Calculated properties

crystal; system; method; remark; result
hexagonal wurtzite GaN; stress-free, single domain; r2SCAN+rVV10; -; "frozen-ion piezoelectric stress coefficient e33 -0.87 C/m2; internal-strain contribution to the piezoelectric constant e33 1.66 C/m2; clamped-ion elastic constant C33 466 GPa"
O_i defect in an MIM stack, Pt(111)/a-ZrO2/Pt(111); in the electrode, 3.7 Å from interface 1, 9.9×10¹³ cm⁻²; HSE; "one site in one model; run without spin; only its sign was checked against measurements"; change in the barrier to electrons at the gate electrode (positive when the effective work function goes up) -0.11 eV